Calculated properties

gaseous IrCp(CO)(PMe3) | PBE0-D3(BJ) | electric dipole moment 3.95 D | energy of the highest occupied molecular orbital -5.08 eV | theoretical HOMO-LUMO separation 4.71 eV | zero-point correction 546.2 kJ mol⁻¹ | standard molar entropy at 298 K 509 J/(mol K) | harmonic wavenumber of the strongest infrared band 2035 cm^-1
gaseous AlMe3(SMe2) | PBE0-D3(BJ) | electric dipole moment 4.25 D | energy of the highest occupied molecular orbital -6.90 eV | theoretical HOMO-LUMO separation 6.48 eV | zero-point correction 482.8 kJ mol⁻¹ | standard molar entropy at 298 K 484 J/(mol K) | harmonic wavenumber of the strongest infrared band 733 cm^-1
gaseous GeCl4(PH3) | PBE0-D3(BJ) | electric dipole moment 0.68 D | energy of the highest occupied molecular orbital -7.87 eV | theoretical HOMO-LUMO separation 5.41 eV | zero-point correction 80.0 kJ mol⁻¹ | standard molar entropy at 298 K 475 J/(mol K) | harmonic wavenumber of the strongest infrared band 455 cm^-1
silicon–cobalt neutral-atom pair in isolation, lowest-lying state found, taken as positive with the positive pole at Co | scalar-relativistic r2SCAN | dipole at 1.8 Å internuclear separation 0.91 D | dipole at 2 Å internuclear separation 1.24 D
gaseous Si(CH3)3(NHNH2) | ωB97X-D3(BJ) | dipole moment μ 1.66 D
an isolated pair of neutral C and As atoms, lowest electronic state found, positive if the As end is positive | scalar-relativistic r2SCAN | dipole at 0.9 Å internuclear separation 0.90 D | dipole at 1 Å internuclear separation 0.96 D | dipole at 1.1 Å internuclear separation 0.92 D | dipole at 1.2 Å internuclear separation 0.93 D | dipole at 1.3 Å internuclear separation 0.99 D | dipole at 1.4 Å internuclear separation 1.08 D
gaseous Ti(C5Me5)H(OMe)2 | PBE0-D3(BJ) | electric dipole moment 2.50 D | energy of the highest occupied molecular orbital -6.27 eV | theoretical HOMO-LUMO separation 5.62 eV | zero-point correction 822.8 kJ mol⁻¹ | standard molar entropy at 298 K 619 J/(mol K) | harmonic wavenumber of the strongest infrared band 1214 cm^-1
gaseous [Ti(vinyl)4]2 | PBE0-D3(BJ) | electric dipole moment 2.93 D | energy of the highest occupied molecular orbital -6.62 eV | theoretical HOMO-LUMO separation 4.03 eV | zero-point correction 870.4 kJ mol⁻¹ | standard molar entropy at 298 K 733 J/(mol K) | harmonic wavenumber of the strongest infrared band 447 cm^-1